Calculated properties

rhombohedral CdSnO3, uniaxial strain ε = -1.2% along [1-100] by evGW@r²SCAN -> computed lowest direct band-gap energy E_dir 3.143 eV; vs expt.: unstrained CdSnO3 (ilmenite, R-3): band gap 3.07 eV
MoCo3NiSi7 (space group Pmm2) by vdW-DF2 (remark: doubtful: it includes the strain energy of another functional's geometry) -> heat of formation 0.0 eV atom⁻¹
Fe5Co4Pt (space group P4/mmm) by MACE-MPA-0 (machine-learned potential) -> volume 12 Å^3/atom
Cd3PbTe4 (space group Pm-3m) by r2SCAN -> density of states N(E) averaged over approximately E_F ± 0.2 eV 0.220 states/eV per atom, Hill shear modulus 23.34 GPa, isotropic Young's modulus in the Voigt–Reuss–Hill (VRH) scheme 60.56 GPa, C11 89.46 GPa, C12 29.92 GPa, C44 19.82 GPa
Sc3VO6 (space group R3) by WC -> magnetic moment 0.2 μB/atom
Ba4SbTe2Br (space group I4/mmm) by PET-OMAD-S+D3(BJ) (machine-learned potential) -> heat of formation -1.7 eV atom⁻¹
Nb2Ti3Cu4 (space group P-3m1) by SevenNet-l3i5 (machine-learned potential) (remark: without LO-TO splitting) -> maximum zone-center phonon frequency (no LO-TO splitting) 211 cm⁻¹
Pt2Ni3Pb4 (space group P3m1), external pressure of 6 GPa by HSEsol -> volume 17 Å^3/atom
TaNbS4 (space group P-3m1), -1% biaxial strain in the (0001) plane by HSE12s -> density of states N(E) averaged over approximately E_F ± 0.4 eV 0.576 states/eV per atom
Pd12Ag3Sn (space group P4/mmm) by MACE-MPA-0 (machine-learned potential) -> Hill shear modulus 41.64 GPa, isotropic Young's modulus in the Voigt–Reuss–Hill (VRH) scheme 112.8 GPa, C11 158.5 GPa, C12 111.0 GPa, C13 115.5 GPa, C33 156.1 GPa
TaPt2Se3Te3 (space group P3m1), lattice fixed to that of VPt2Se3Te3 by r²SCAN+D3(BJ) -> mean nearest-neighbour distance 2.617 Å, average nearest-neighbor distance at the 6-coordinate Ta site 2.727 Å
CrPd12Sn3 (space group P4/mmm) by SevenNet-l3i5 (machine-learned potential) -> Hill shear modulus 47.44 GPa, isotropic Young's modulus in the Voigt–Reuss–Hill (VRH) scheme 128.9 GPa, C11 196.1 GPa, C12 130.7 GPa, C13 131.6 GPa, C33 191.8 GPa
Si3Bi4 (space group P-43m) by PBEsol -> compression modulus 43 GPa
CrSi (space group Pm-3m) by LDA -> magnetic moment 0.3 μB/atom
MgY2Ni9 (space group R3m) by SevenNet-0 (machine-learned potential) -> Hill shear modulus 50.81 GPa, isotropic Young's modulus in the Voigt–Reuss–Hill (VRH) scheme 135.7 GPa, C11 208.7 GPa, C12 106.2 GPa, C13 96.46 GPa, C33 221.8 GPa
MgBi2O6 (space group C2/m) by PBEsol -> volume 14 Å^3/atom